First-principles data

interfacial Cl at coincident Cu(111)/W(110), replacing copper 3.1 Å away from the interface, one solute atom every 1.11 nm², tungsten strained -0.3% and -2.3% to fit a 10:8 ratio of surface cells at 5.3° rotation by r2SCAN (remark: not checked against measurements; an idealized interface, with no sites tried inside the W) -> segregation energy from a substitutional site in bulk Cu (negative if bound) -0.17 eV
fcc Ir Σ5(001) twist GB with Mo solute, solute concentration per unit boundary area: 1.35 nm⁻² by r2SCAN (remark: this method missed its lab check) -> segregation energy from its most stable site in bulk Ir (negative if bound) (most stable site) -0.19 eV
solution-phase (water) cleavage of Si-H in cluster SiH(GeH3)2-H representing SiGe, by H2O aided by H3PO4, with 3 extra water molecules treated explicitly, 1 mol L⁻¹ etchant, direct pathway involving no adduct by PBE0-D3(BJ)/SMD//B3LYP-D4 (remark: this method missed its lab check) -> Gibbs energy of the reactant complex relative to the separated reactants (25 °C) 24.0 kJ/mol, Gibbs energy of the transition state relative to the separated reactants (Si-O forms, Si-H breaks and 4 H transfers, 25 °C) 127.2 kJ/mol, Gibbs energy of the product complex relative to the separated reactants (25 °C) -19.2 kJ/mol
amorphous In-Ga-Zn-O (In:Ga:Zn = 5:1:3), In atom (bonded to 4 O; to 5 O without the defect; 2.58 Å from the defect) at an O vacancy (charge +2; the missing O was bonded to 2 In and 2 Zn; nearest metals Zn at 2.4 Å, In at 2.6 Å, Zn at 2.6 Å, In at 2.7 Å and In at 3.3 Å) by r2SCAN (remark: not checked against measurements; a learned potential made the glass; includes a lasting rearrangement of the glass; without the cell's charged background, about 0.2 eV higher per unit of positive charge; with the core hole its sign may differ) -> initial-state In 1s binding-energy shift (relative to its element's mean in the defect-free film) 0.20 eV, initial-state In 1s binding-energy shift (relative to the same atom without the defect) -0.05 eV
adsorbate-free GaSb(110), etch step *Ga + *SbH2 + HBr(g) → *Ga-Br + SbH3(g) (HBr turning SbH2 into SbH3; once the site has reacted with 2 HBr), simulation cell of 1.58 nm² by RPBE//r2SCAN+rVV10 (remark: not checked against measurements) -> adsorption energy before reaction (negative if bound) -0.03 eV, reaction energy (from the separated reactants to the separated products) 0.04 eV, reaction energy (from the separated reactants to the separated products, at the best site found) -0.68 eV, reaction energy (from the separated reactants to the adsorbed products, before desorption) 0.34 eV
SiO2 on biaxially strained Si0.75Ge0.25(110) (in-plane lattice constant of Si), Si dangling bond (backed by three Si, a centre of the Pb family) near the interface, 0.9 Å into the Si0.75Ge0.25 from interface 1, total charge 0, reaction: Si-H + H2O → Si-OH + H2 by HSE06 + transition-state theory with a kT/h prefactor (remark: one path at one site in one model; not checked against measurements) -> log10 of the zero-point-corrected forward rate per second (at 125 °C) -4.7, log10 of the zero-point-corrected forward rate per second (at 400 °C) 2.7, log10 of the zero-point-corrected reverse rate per second (at 125 °C) -10.8, log10 of the zero-point-corrected reverse rate per second (at 400 °C) -0.9
gallium dangling bond back-bonded to three N atoms with an S atom added, near the interface of Si3N4 on the polar faces of GaN, in the GaN, 0.6 Å away from interface 1 with Si3N4, gallium face (0001) by HISS (remark: one site in one model; the site was built around H, so may be tight; a lower structure may be missing; the passivant also bonds to other atoms; its rebonding leaves an atom further out short of a bond; not checked against measurements) -> passivation reaction energy (negative if exothermic) exchanging atoms with orthorhombic S8 (Fermi level at mid-gap of GaN) 0.60 eV, passivation reaction energy (negative if exothermic) from H2S, releasing H2 (Fermi level at mid-gap of GaN) 1.10 eV
non-crystalline In-Zn oxide of metal composition In:Zn = 1:3, O atom (neighbours Zn at 1.88 Å (which has 3 O), Zn at 1.95 Å (4 O), Zn at 1.99 Å (4 O), Zn at 2.00 Å (4 O); 3.8 Å from the defect) at an O vacancy with one H 3.4 Å away (charge -1; as H on metal; the missing O was bonded to 3 In and 1 Zn; the metals nearest to the vacant site are In at 1.7 Å, Zn at 2.0 Å, Zn at 2.2 Å, Zn at 2.7 Å and Zn at 3.0 Å) by LAK ΔSCF on r2SCAN geometries (remark: not checked against measurements; a learned potential made the glass; it may ionize in a larger cell; metals trap two of the electrons, and in HSE06 such forms are almost never as stable as charge +1; without the cell's charged background, about 0.2 eV higher per unit of positive charge) -> core-level O 1s binding-energy shift (relative to its element's mean in the defect-free film) 0.74 eV
MgZn7Se8 [F-43m], H on Se's site, an ordered alloy, on the 16e site with 3 Zn + 1 Mg neighbours at a mean 2.47 Å, with the pure elements as reservoirs by HSE06 (remark: not checked against measurements) -> formation energy with Fermi level in mid gap 2.71 eV, most stable charge with Fermi level in mid gap 1 e, formation energy with Fermi level at valence band top (charge +1) 1.46 eV, formation energy with Fermi level at valence band top (charge -1) 5.67 eV
β-ZrF4(100) + 1 ZrF4 unit, reaction Zr* + 4 F* + 2 H2O(g) → ZrF2(OH)2(g) + 2 HF(g) at the added Zr atom (originally bonded to 6 F), surface area of 1.54 nm² per cell by RPBE//r2SCAN+rVV10 (remark: r2SCAN+rVV10 missed its lab check on which materials etch) -> overall reaction energy per atom removed 0.96 eV
the reaction H2O* → OH* + H* on Mo(110) precovered with 2.3 acac per nm², 1.75 nm² cell, acac: acetylacetonate by harmonic transition-state theory on r2SCAN+rVV10//rev-vdW-DF2 (remark: the same calculation in rev-vdW-DF2 missed its lab check on clean surfaces' barriers; the layer rearranges into a lower form than its reference; the layer has a lower arrangement that the search missed; the barrier may be too high, as the path starts above the reactants' lowest state) -> log10 of the backward rate constant in s⁻¹ (300 °C, per site at unit coverages) -2.7
ordered Hf0.5Zr0.5O2 [#7], (V_{O} + V_{O}) complex, Hf2Zr1-coordinated O site (⟨d⟩ 2.11 Å) and Hf2Zr2-coordinated O site (⟨d⟩ 2.19 Å), net magnetization 0 μB at charge +2, 1 μB at charge +1 by HSE06 -> mass-weighted displacement ΔQ between the charge states (+2/+1) 3.73 amu^½ Å, largest displacement of an atom between the charge states (+2/+1) 0.35 Å
perovskite BaTiO3 with 2 Na for Ba and 2 Ta for Ti in 8 formula units, one quasi-random cell, stress-free, space group Cm by PBEsol (remark: not checked against measurements) -> lowest zone-center optical phonon (40-atom cell, no LO-TO splitting) 84 cm-1, highest zone-center optical phonon (40-atom cell, no LO-TO splitting) 865 cm-1
reaction HCOOH* → HCO* + OH* on Ru(0001) precovered with 3.1 Me-amd per nm², 1.59 nm² cell, Me-amd: N,N'-dimethylacetamidinate by r2SCAN+rVV10//rev-vdW-DF2 (remark: the same calculation in rev-vdW-DF2 missed its lab check on clean surfaces' barriers; any barrier to entering the layer is left out) -> energy of the transition state relative to the gas-phase reactant -0.30 eV
cubic diamond (C), Ir_{C} defect, total magnetic moment 0 μB for q = +1 and 1 μB for q = 0 by HSE06 (remark: such values missed their lab check) -> emission width at 0 K (electron capture at charge +1) 0.20 eV, emission width at 0 K (hole capture at charge 0) 0.23 eV
amorphous In-Ga-Zn oxide (In:Ga:Zn = 1:4:1), O atom (of a hydroxyl; neighbours Ga at 1.92 Å (which has 5 O), Zn at 2.17 Å (5 O), Zn at 2.31 Å (5 O); H at 0.984 Å; 0.98 Å from the defect) at interstitial H (charge -1; as a hydroxyl; nearest metals Ga at 2.5 Å, Zn at 2.5 Å, Ga at 2.5 Å, Ga at 2.5 Å and Ga at 2.7 Å) by LAK ΔSCF on r2SCAN geometries (remark: a learned potential made the glass; metals trap two of the electrons, and in HSE06 such forms are almost never as stable as charge +1; includes a lasting rearrangement of the glass; without the cell's charged background, about 0.2 eV higher per unit of positive charge) -> core-level O 1s binding-energy shift (relative to its element's mean in the defect-free film) 0.48 eV
Zr-O bond breaking by HCl(aq) in ZrO2 modeled as a Zr(OH)F2-OZr(OH)3 cluster, via initial addition of the incoming ligand to the metal, 1 M etchant as a preformed complex, 3 added explicit waters by ωB97M-V/SMD//B3LYP-D4 (remark: this method missed its lab check; the change with temperature is unreliable; the metal has fewer neighbors than in many solids, so may react far more easily than its film; the metal may hold too few waters; ωB97M-V's barriers on metals are below measured ones; forms with a further bridge, which can be much lower, were left out) -> Gibbs energy barrier at 80 °C (largest rise from the reactants or any minimum reached first) 52.2 kJ/mol, log10 of the Eyring rate per bond in s⁻¹ (80 °C, 1 mol/L of preassociated etchant) 5.1
a shorted capacitor of polar (Pca21) Hf0.5Zr0.5O2 (001) between Ti-ended TiN(111) electrodes, 8 cation planes thick, ordered alloy, rock-salt TiN strained to fit the film, abrupt single-domain model, polarization counted from cubic fluorite, with 1/2 O added and 1/2 H added for each outermost cation at its top interface, polarized toward the top interface, at the interface that the polarization points toward by r2SCAN+rVV10 (remark: not checked against measurements; the film reconstructed here) -> greatest height of the film's O beyond its outermost cations 1.57 Å
monoclinic HfO2 [P21/c], vanadium (V, which isn't a vacancy) on Hf's site, charge +2, spin 1/2, about C1 symmetry, nucleus: V with 6 O at 1.73 to 2.25 Å, part of the defect, 2.85 Å from the atom with the most spin by r2SCAN on HSE06 geometries (remark: a lower, rearranged state exists) -> net spin on the atom (in its Voronoi cell) -0.015 electrons
bare CoSi2(111), ending in a Si-Co-Si trilayer, C atom (bonded to H, 2 C and Hf) of intact adsorbed HfCp(NMe2)3, coverage 0.91 per nm² by r2SCAN on r2SCAN+rVV10 geometries (remark: partly dissociated, with a bond stretched by over 18%; the hole is probably overscreened in this small cell; a charge-transfer final state, so the main line may lie higher) -> Bader charge of C (with the core hole, counting its charge) -1.26 e, adsorbate's gain of Bader electrons with the core hole (which overstates the charge transfer) 0.65
clean monoclinic ZrO2(-111) surface, band of the C-H stretch of CH3 bonded to N (the lower in wavenumber of 2 such; one mode per cell) at the reacting site after the step SiMe3(NMe2) → SiMe3* + NMe2*, in-plane cell area of 1.3 nm² by PBEsol (remark: not checked against measurements; the product may have lower forms; rough, from few k-points) -> infrared intensity (per cell, summed over both in-plane directions) 51 km/mol
aqueous cleavage of the Ti-N bond of Ti(NH2)3-NHTi(NH2)3 (a cluster model of a nitrogen-rich nitride of Ti) by HF with H3O⁺, via initial addition of the incoming ligand to the metal, 1 M etchant as a preformed complex, 3 added explicit waters by PBE0-D3(BJ)/SMD//B3LYP-D4 (remark: this method missed its lab check; includes the metal's uptake of water; the metal may hold too few waters; forms with a further bridge, which can be much lower, were left out) -> Gibbs energy of the intermediate relative to the separated reactants (with the bond whole and a new group other than water on the metal, 25 °C) -547.8 kJ/mol, Gibbs energy of the second transition state relative to the separated reactants (Ti-N breaks, 25 °C) -503.2 kJ/mol
gaseous As(NEtMe)2(OH)⁺, doublet, cation of: bis(ethylmethylamino)(hydroxy)arsine by ωB97X-D3(BJ) -> zero-point energy 6.435 eV
amorphous Ga-Zn oxide (Ga:Zn = 1:2), O atom (bonded to 4 Zn; 3.77 Å from the defect) at interstitial H (charge -1; as a hydroxyl; nearest metals Ga at 2.5 Å, Zn at 2.6 Å, Ga at 2.7 Å, Zn at 2.7 Å and Zn at 2.7 Å) by r2SCAN (remark: such values missed their lab check; a learned potential made the glass; metals trap two of the electrons, and in HSE06 such forms are almost never as stable as charge +1) -> quadrupole coupling C_Q of ¹⁷O 1.74 MHz, field-gradient asymmetry η 0.55
polar orthorhombic (Pca21) Hf0.5Zr0.5O2 with Sn on 6.25% of the cation sites, (111) film, equibiaxial strain -2%, one SQS realization (Hf15Zr15Sn2O64), lowest unconstrained path found for polarization switching in 32 f.u. by HSE06 on r2SCAN+rVV10 geometries -> calculated band gap (at the transition state) 5.6 eV
β-Si3N4(0001) with surface densities of 6.0 nm⁻² for NH2 and 6.0 nm⁻² for NH, band of the Mo-N stretch of N bonded to Mo and Si (mixed with the Si-N stretch of N bonded to Mo and Si; twist of NH2 bonded to two Si; one mode per cell) at the reacting site before the step N-MoF5* + NH3 → N-MoF4(NH2)* + HF (earlier: MoF6 binds at N-H and loses F as HF; one surface proton had also moved), in-plane cell area of 1.5 nm² by rev-vdW-DF2 (remark: such values missed their lab check in r2SCAN+rVV10) -> harmonic wavenumber 1069 cm-1
hydroxylated α-cristobalite SiO2(101) (single silanols, 4.9 OH/nm²), band of the Si-O stretch of OH bonded to Si (2 modes per cell) at the reacting site before the step Hf-O-H* + SiH(NMe2)3 → Hf-O-SiH(NMe2)2* + HNMe2 (earlier: HfCl4 binds at O-H and loses Cl as HCl, then H2O replaces the grafted group's Cl with OH, releasing HCl (three times)), in-plane cell area of 1.6 nm² by rev-vdW-DF2 -> mean length of the stretching bonds 1.629 Å
wurtzite ZnO [P63mc], Te on O's site, in its lowest form at each charge by r2SCAN (remark: not checked against measurements) -> transition level above valence band (+1/0) 0.17 eV, pressure coefficient of the transition level's height above the valence band (+1/0) -8 meV/GPa, pressure coefficient of the transition level's depth below the conduction band (+1/0) 18 meV/GPa
ZnInGaO4 [#160], Mn_{Zn} defect, modeled as ordered, 1 x 10^20 defects per cm^3 of charge +3 and 2 unpaired spins, ignoring phonon scattering by free carriers, mean over all directions by HSE06 (partly with r2SCAN force constants) + T-matrix and Boltzmann transport (remark: the same calculation in r2SCAN missed its lab check on dopants that give free carriers; the defect's scattering is probably a little low; leaves out scattering by the defect's spin or reorientation; the real, disordered material conducts heat much less well; probably a little high, from the phonon mesh) -> reduction of the lattice thermal conductivity at 300 K 35 %, added thermal resistivity at 300 K 22 m K/kW
alpha-Al2O3 [#167], (C_{Al} + Zn_{Al}) complex, charge +1, C1 symmetry, local vibrational mode: the 2nd highest of 3 by HSE06 at r2SCAN's lattice (remark: its lab check passed, but had no case like this) -> harmonic wavenumber 1420 cm-1
interstitially incorporated Zn in amorphous GeO2, q = +2 e, averaged over the simulation cells by DD-PBE0 on r2SCAN geometries (remark: not checked against measurements; a learned potential made the glass) -> barrier to migrate 10 Å from its lowest site 1.54 eV
non-crystalline Ga-Zn oxide of metal composition Ga:Zn = 1:5, O atom (bonded to 1 Ga and 2 Zn; 3.54 Å from the defect) at an O vacancy (charge 0; the missing O was bonded to 4 Zn; nearest metals Zn at 1.6 Å, Zn at 1.7 Å, Zn at 1.9 Å, Zn at 2.4 Å and Zn at 3.1 Å) by r2SCAN (remark: such values missed their lab check; a learned potential made the glass) -> quadrupole coupling C_Q of ¹⁷O 4.53 MHz, field-gradient asymmetry η 0.23